First-principles data

compound, space group, functional, remark, result, experimental value
tetragonal HgMgSi2As4, I-4, hybrid DFT (HSE06), -, theoretical minimum vertical gap between the valence and conduction bands 1.49 eV; theoretical fundamental gap including spin–orbit effects 1.42 eV, -
monoclinic InAsTe3, P2_1/c, hybrid DFT (HSE06), -, theoretical minimum vertical gap between the valence and conduction bands 1.33 eV; theoretical fundamental gap including spin–orbit effects 1.12 eV, -
triclinic K2Si4O9, P-1, hybrid DFT (HSE06), -, theoretical minimum vertical gap between the valence and conduction bands 6.26 eV; mass density 2.26 g cm⁻³; energy relative to competing phases -11 meV/atom, K2Si4O9 (phase not stated): density 2.335 g/cm³
PtAsP, P213, hybrid DFT (HSE06), -, theoretical minimum vertical gap between the valence and conduction bands 1.79 eV; theoretical fundamental gap including spin–orbit effects 1.11 eV, -
trigonal Al2Mg2Po5, P-3m1, hybrid DFT (HSE06), -, theoretical minimum vertical gap between the valence and conduction bands 0.26 eV, -
CsDyZnO3, Cmcm, hybrid DFT (HSE06), 4f levels left out, theoretical minimum vertical gap between the valence and conduction bands 4.59 eV; theoretical fundamental gap including spin–orbit effects 4.48 eV, -
orthorhombic ScSbSe3, Pnma, hybrid DFT (HSE06), -, theoretical minimum vertical gap between the valence and conduction bands 1.72 eV, -
zinc-blende AlAs, F-43m, r2SCAN+rVV10, -, theoretical minimum vertical gap between the valence and conduction bands 2.66 eV, smallest direct gap 2.95 eV (cubic)
triclinic TcV7Ca12O32, P1, hybrid DFT (HSE06), -, theoretical minimum vertical gap between the valence and conduction bands 3.08 eV, -
rhombohedral Sn2O3, R-3, hybrid DFT (HSE06), -, theoretical minimum vertical gap between the valence and conduction bands 3.54 eV; theoretical fundamental gap including spin–orbit effects 3.52 eV; mass density 5.03 g cm⁻³; energy relative to competing phases 47 meV/atom, -
β-HfB2O5, -, hybrid DFT (HSE06), -, theoretical minimum vertical gap between the valence and conduction bands 6.42 eV; theoretical fundamental gap including spin–orbit effects 6.27 eV, -
orthorhombic Fe3Sb2O4Br4, Cmce, hybrid DFT (HSE06), -, theoretical minimum vertical gap between the valence and conduction bands 2.70 eV, -
rhombohedral AlZnAsSe, R3m, hybrid DFT (HSE06), -, theoretical minimum vertical gap between the valence and conduction bands 2.36 eV; mass density 4.44 g cm⁻³; energy relative to competing phases 4 meV/atom, -
tetragonal BeHg4Se5, I-4, r2SCANh, -, theoretical minimum vertical gap between the valence and conduction bands 0.60 eV; mass density 7.65 g cm⁻³; energy relative to competing phases 20 meV/atom, -
KCu3Te2, C2/m, hybrid DFT (HSE06), -, theoretical minimum vertical gap between the valence and conduction bands 1.14 eV, -
monoclinic Nb4Li2O11, C2/c, hybrid DFT (HSE06), -, theoretical minimum vertical gap between the valence and conduction bands 4.37 eV, -